DFT results

* bcc Mo(100) with 8.2 H atoms per nm², deposited at random and annealed, mean of 2 samples, 159 Å² surface cell: PBEsol + Boltzmann transport (remark: the same calculation in r2SCAN missed its lab check; the bare face reconstructs in this cell) drift-momentum loss fraction 1 − p on electron scattering (specular = 0) 0.856, (ρ − ρ<sub>bulk</sub>)·d per surface of a thick film 10.48 μΩ cm nm
* CsCl-type IrAl(110) with 7.9 H atoms per nm², deposited at random and annealed, mean of 2 samples, 101 Å² surface cell: r²SCAN + Boltzmann transport (remark: this method missed its lab check on pure metals; a wider cell would probably scatter more) drift-momentum loss fraction 1 − p on electron scattering (specular = 0) 0.423, (ρ<sub>film</sub> − ρ<sub>0</sub>)·t/2 for a thick film with two identical surfaces, averaged over current directions 18.39 μΩ cm nm, resistivity size-effect coefficient per surface, Δρ × t, thick-film limit, transport along [001] 12.65 μΩ cm nm, resistivity size-effect coefficient per surface, Δρ × t, thick-film limit, transport along [1-10] 23.95 μΩ cm nm
* Ni-terminated NiAl(111) surface, CsCl structure type, atomically flat and clean, (1×1) surface cell: r²SCAN + Boltzmann transport (remark: this method missed its lab check on pure metals) drift-momentum loss fraction 1 − p on electron scattering (specular = 0) 0.788, (ρ − ρ<sub>bulk</sub>)·d per surface of a thick film 12.44 μΩ cm nm, unrelaxed 1 − p, with p the Fuchs specularity parameter (0 for specular reflection) 0.792, (ρ − ρ<sub>bulk</sub>)·d per surface of a thick film in the fully diffuse limit 15.79 μΩ cm nm
* Si<sub>3</sub>N<sub>4</sub>-capped hcp Ru(0001) with a thin, melt-quenched cap, 48 atoms/nm² layer, averaged over 2 samples, 101 Å² surface cell: r²SCAN + Boltzmann transport (remark: this method missed its lab check; a learned potential made the layer) drift-momentum loss fraction 1 − p on electron scattering (specular = 0) 0.797, (ρ − ρ<sub>bulk</sub>)·d per surface of a thick film 5.70 μΩ cm nm
* face-centred cubic aluminum (111) surface carrying one nitrogen adatom per surface cell, 111 Å² surface supercell: LAK + Boltzmann transport (remark: the same calculation in r2SCAN missed its lab check) drift-momentum loss fraction 1 − p on electron scattering (specular = 0) 0.705, (ρ − ρ<sub>bulk</sub>)·d per surface of a thick film 6.81 μΩ cm nm, effective diffuse-scattering area per defect 25.1 Å², added resistivity × thickness versus the clean surface, scaled to one defect per nm² 2.42 μΩ cm nm
* CsCl-type RuAl(110) under a thin melt-quenched SiO2 layer deposited with about 4 extra O atoms per nm², layer of 43 atoms per nm², mean of 2 samples, 101 Å² surface cell: r²SCAN + Boltzmann transport (remark: this method missed its lab check on pure metals; a learned potential made the layer) drift-momentum loss fraction 1 − p on electron scattering (specular = 0) 0.720, (ρ<sub>film</sub> − ρ<sub>0</sub>)·t/2 for a thick film with two identical surfaces, averaged over current directions 7.85 μΩ cm nm, resistivity size-effect coefficient per surface, Δρ × t, thick-film limit, transport along [001] 3.93 μΩ cm nm, resistivity size-effect coefficient per surface, Δρ × t, thick-film limit, transport along [1-10] 11.77 μΩ cm nm
* Ti* on hcp Ru(11-20), one adsorbate per cell, 80 Å² surface supercell: LAK + Boltzmann transport (remark: the same calculation in r2SCAN missed its lab check) drift-momentum loss fraction 1 − p on electron scattering (specular = 0) 0.731, (ρ<sub>film</sub> − ρ<sub>0</sub>)·t/2 for a thick film with two identical surfaces, averaged over current directions 5.61 μΩ cm nm, resistivity size-effect coefficient per surface, Δρ × t, thick-film limit, transport along [0001] 3.05 μΩ cm nm, resistivity size-effect coefficient per surface, Δρ × t, thick-film limit, transport along [1-100] 8.18 μΩ cm nm, effective diffuse-scattering area per defect 6.8 Å², added resistivity × thickness versus the clean surface, scaled to one defect per nm² 0.53 μΩ cm nm
* N/NiSi(001) (MnP type, Si termination, 1 adatom/cell), as-cut d<sub>12</sub> = 0.59 Å, second layer (Ni), 103 Å² surface cell: r²SCAN + Boltzmann transport (remark: this method missed its lab check on pure metals; the bare face reconstructs in this cell) drift-momentum loss fraction 1 − p on electron scattering (specular = 0) 0.718, (ρ<sub>film</sub> − ρ<sub>0</sub>)·t/2 for a thick film with two identical surfaces, averaged over current directions 12.70 μΩ cm nm, resistivity size-effect coefficient per surface, Δρ × t, thick-film limit, transport along [010] 18.53 μΩ cm nm, resistivity size-effect coefficient per surface, Δρ × t, thick-film limit, transport along [100] 6.94 μΩ cm nm, effective diffuse-scattering area per defect 30.0 Å², added resistivity × thickness versus the clean surface, scaled to one defect per nm² 5.31 μΩ cm nm
* Al-terminated D022 Al3Hf(001) with a flat, clean surface, (1×1) surface cell: LAK + Boltzmann transport (remark: the same calculation in r2SCAN missed its lab check on pure metals) drift-momentum loss fraction 1 − p on electron scattering (specular = 0) 0.224, (ρ − ρ<sub>bulk</sub>)·d per surface of a thick film 5.83 μΩ cm nm, unrelaxed 1 − p, with p the Fuchs specularity parameter (0 for specular reflection) 0.213, (ρ − ρ<sub>bulk</sub>)·d per surface of a thick film in the fully diffuse limit 25.98 μΩ cm nm
* face-centered cubic Cu(111) with a 0.5 ML homoepitaxial adlayer of randomly occupied lattice sites, averaged over 2 configurations, surface cell area 89 Å²: LAK + Boltzmann transport (remark: the same calculation in r2SCAN missed its lab check) drift-momentum loss fraction 1 − p on electron scattering (specular = 0) 0.568, (ρ − ρ<sub>bulk</sub>)·d per surface of a thick film 6.67 μΩ cm nm
* P-3m1 Pt2Al3(01-12) with 8.0 O atoms per nm², deposited at random and annealed, averaged over 2 configurations, surface cell area 151 Å²: LAK + Boltzmann transport (remark: the same calculation in r2SCAN missed its lab check on pure metals) drift-momentum loss fraction 1 − p on electron scattering (specular = 0) 0.863, (ρ<sub>film</sub> − ρ<sub>0</sub>)·t/2 for a thick film with two identical surfaces, averaged over current directions 25.15 μΩ cm nm, resistivity size-effect coefficient per surface, Δρ × t, thick-film limit, transport along [2-1-10] 20.07 μΩ cm nm, resistivity size-effect coefficient per surface, Δρ × t, thick-film limit, transport along [01-1-1] 30.23 μΩ cm nm
* D022 Al3Hf(112) under a thin melt-quenched TiN layer, 45 atoms/nm² layer, averaged over 2 samples, 116 Å² surface cell: PBEsol with spin–orbit coupling + Boltzmann transport (remark: the same calculation in r2SCAN missed its lab check on pure metals; a learned potential made the layer; so thin a layer can crystallize, which makes the result depend on the cell) drift-momentum loss fraction 1 − p on electron scattering (specular = 0) 0.891, (ρ<sub>film</sub> − ρ<sub>0</sub>)·t/2 for a thick film with two identical surfaces, averaged over current directions 23.82 μΩ cm nm, resistivity size-effect coefficient per surface, Δρ × t, thick-film limit, transport along [11-1] 28.31 μΩ cm nm, resistivity size-effect coefficient per surface, Δρ × t, thick-film limit, transport along [1-10] 19.32 μΩ cm nm
* fcc Ir(111) with 7.8 H atoms per nm², deposited at random and annealed, mean of 2 samples, 102 Å² surface cell: PBEsol + Boltzmann transport (remark: the same calculation in r2SCAN missed its lab check) drift-momentum loss fraction 1 − p on electron scattering (specular = 0) 0.787, (ρ − ρ<sub>bulk</sub>)·d per surface of a thick film 4.62 μΩ cm nm
* L10 TiAl(111) with a flat, clean surface, 111 Å² surface supercell: r²SCAN + Boltzmann transport (remark: this method missed its lab check on pure metals) drift-momentum loss fraction 1 − p on electron scattering (specular = 0) 0.826, (ρ<sub>film</sub> − ρ<sub>0</sub>)·t/2 for a thick film with two identical surfaces, averaged over current directions 15.07 μΩ cm nm, resistivity size-effect coefficient per surface, Δρ × t, thick-film limit, transport along [1-10] 12.38 μΩ cm nm, resistivity size-effect coefficient per surface, Δρ × t, thick-film limit, transport along [11-2] 17.75 μΩ cm nm, unrelaxed 1 − p, with p the Fuchs specularity parameter (0 for specular reflection) 0.796, (ρ − ρ<sub>bulk</sub>)·d per surface of a thick film in the fully diffuse limit 18.24 μΩ cm nm
* clean, flat Si-terminated C40-VSi<sub>2</sub>(10-11) surface, cleavage plane chosen to leave the surface layer 0.60 Å above the adjacent (Si) layer, primitive (1×1) cell: r²SCAN + Boltzmann transport (remark: this method missed its lab check on pure metals) drift-momentum loss fraction 1 − p on electron scattering (specular = 0) 0.513, (ρ<sub>film</sub> − ρ<sub>0</sub>)·t/2 for a thick film with two identical surfaces, averaged over current directions 18.23 μΩ cm nm, resistivity size-effect coefficient per surface, Δρ × t, thick-film limit, transport along [1-210] 14.91 μΩ cm nm, resistivity size-effect coefficient per surface, Δρ × t, thick-film limit, transport along [10-1-2] 21.59 μΩ cm nm, unrelaxed 1 − p, with p the Fuchs specularity parameter (0 for specular reflection) 0.543, (ρ − ρ<sub>bulk</sub>)·d per surface of a thick film in the fully diffuse limit 35.54 μΩ cm nm
* TiN-capped hcp Ru(10-10) with a thin, melt-quenched cap, overlayer of 43 atoms/nm², averaged over 2 samples, substrate cut with a first interlayer spacing of 0.78 Å, surface cell area 92 Å²: r²SCAN + Boltzmann transport (remark: this method missed its lab check; a learned potential made the layer; so thin a layer can crystallize, which makes the result depend on the cell; a lower electronic state was found but not used) drift-momentum loss fraction 1 − p on electron scattering (specular = 0) 0.711, (ρ<sub>film</sub> − ρ<sub>0</sub>)·t/2 for a thick film with two identical surfaces, averaged over current directions 4.81 μΩ cm nm, resistivity size-effect coefficient per surface, Δρ × t, thick-film limit, transport along [1-210] 6.23 μΩ cm nm, resistivity size-effect coefficient per surface, Δρ × t, thick-film limit, transport along [0001] 3.38 μΩ cm nm